First-principles data

[WC] Bi3 Sb1 Tl4 [#215], with the lattice vectors of In₄SbBi₃: density of states within about 0.2 eV of the Fermi energy = 0.172 states/eV per atom
[optB88-vdW] Mo1 N2 Sc3 Sn2 [#156]: density of states within about 0.2 eV of the Fermi energy = 0.353 states/eV per atom
[LAK] N1 Sc1 Zr3 [#221]: density of states within about 0.2 eV of the Fermi energy = 0.981 states/eV per atom
[WC] Ni1 Sc2 Zn1 [#38], with the lattice vectors of Y₂NiZn: density of states within about 0.2 eV of the Fermi energy = 1.083 states/eV per atom, average Fermi velocity = 2.366 10⁵ m/s
[DFT-LDA] AuAg2Sn2Sb [R-3m]: density of states within about 0.2 eV of the Fermi energy = 0.511 states/eV per atom
[mBEEF] As1 Ir1 La1 O1 [#129]: density of states within about 0.2 eV of the Fermi energy = 0.295 states/eV per atom
[GGA-PBEsol] TiZr2Si2 [P4/mbm]: density of states within about 0.2 eV of the Fermi energy = 0.994 states/eV per atom, G_Hill = 98.79 GPa, Hill-averaged Young's modulus = 242.1 GPa, elastic tensor component C11 = 272.9 GPa, elastic tensor component C12 = 75.80 GPa, elastic tensor component C13 = 101.8 GPa
[r2SCAN meta-GGA] C2 Ta1 Zr2 [#15]: density of states within about 0.2 eV of the Fermi energy = 0.351 states/eV per atom